Crystal & Case & Theory & Remark & ¹⁷O quadrupole coupling C_Q (eQV_zz/h) [MHz] & Asymmetry parameter of the nuclear quadrupole interaction \\
\hline
amorphous InGaZnO4 (cooled at 270 K/ps) & O atom (neighbours Ga at 1.87 Å (which has 4 O), In at 2.15 Å (4 O), In at 2.15 Å (5 O); 2.56 Å from the defect) at an O vacancy holding two H (charge 0; as two H on metals; the missing O was bonded to 2 In, 1 Ga and 1 Zn; nearest metals Ga at 1.8 Å, In at 2.2 Å, In at 2.3 Å, Zn at 2.3 Å and In at 3.6 Å) & r2SCAN & such values missed their lab check; a learned potential made the glass & 6.80 & 0.19 \\